First-principles data

Compound & Case & Functional & Outward z-displacement of TiO at time 12.71 fs [Å] & Outward z-displacement of TiO at time 23.52 fs [Å] & Outward z-displacement of TiO at time 39.5 fs [Å] & Outward z-displacement of TiO at time 59.15 fs [Å] & Outward z-displacement of TiO at time 90.02 fs [Å] & Outward z-displacement of TiO at time 132.13 fs [Å] \\
\hline
initially bare TiN(100), then modified (added O: 2.8 per nm²) & recoil ejection of TiO from the surface, kick along the outward normal to the group TiO as a whole, which has 5 Ti-N bonds to the surface and whose Ti lies 1.65 Å below the highest atom, 0.71 nm² cell at 0 K, one trajectory after a recoil of 7.482 eV & r2SCAN molecular dynamics & 0.590 & 1.02 & 1.54 & 2.00 & 2.52 & 3.01 \\